Simulation summary

## h-BN, B-O pair (B_N–O_N), at the measured lattice, charge 0, spin 1/2, about C1 symmetry, nucleus: B with 2 N at 1.44 to 1.46 Å and 1 B at 1.57 Å, 1.57 Å from the atom with the most spin
PBEsol on HSE06 geometries results
isotropic ¹¹B hyperfine coupling a: -11.4 MHz
axial ¹¹B hyperfine coupling b (A∥ = a + 2b): 4.47 MHz
quadrupole coupling eQVzz/h of ¹¹B: 4.22 MHz
net spin on the atom (in its Voronoi cell): 0.080 electrons